Simulation summary

Compound & Symmetry & System & Theory & Remark & Result \\
\hline
cubic Pt & Fm$\bar{3}$m, no. 225 & (111) cleavage with H occupying interstitial sites on the fracture plane, H areal density 3.72 nm⁻², i.e. 1 per 4 in-plane primitive cells, uncharged cell, interlayer spacing 2.27 Å at the cut & DFT-r2SCAN & a lower, probably false magnetic state was set aside & unrelaxed E$_{sep}$ (opening δ = 0.25 Å) 0.295 J/m^2; unrelaxed E$_{sep}$ (opening δ = 0.45 Å) 0.734 J/m^2; unrelaxed E$_{sep}$ (opening δ = 0.65 Å) 1.170 J/m^2; unrelaxed E$_{sep}$ (opening δ = 0.9 Å) 1.628 J/m^2; unrelaxed E$_{sep}$ (opening δ = 1.4 Å) 2.228 J/m^2; unrelaxed E$_{sep}$ (opening δ = 2.2 Å) 2.634 J/m^2 \\
gaseous Mo(vinyl)F5⁻ & - & doublet, anion of: pentafluoro(vinyl)molybdenum & ωB97X-D3(BJ) & - & Mo–C distance (center to ligand) 2.127 Å; shortest Mo–F bond length (central atom to ligand) 1.855 Å; longest Mo(center)–F(ligand) distance 1.936 Å; C-Mo-F bond angle (min.) 81 °; largest C–Mo–F bond angle 163 °; smallest angle subtended at molybdenum by two bonded fluorine atoms 83 ° \\